{"formula": "zinc-blende GaAs", "sg": "F-43m", "case": "interstitial Ir, charge +2, spin 1/2, about Cs symmetry, nucleus: As with 4 Ga at 2.45 to 2.46 Å, 6.16 Å from the atom with the most spin, mean of 2 alike", "xc": "PBEsol on HSE06 geometries", "CQ(⁷⁵As) [MHz]": 13.9, "local spin population from Voronoi analysis [electrons]": 0.018}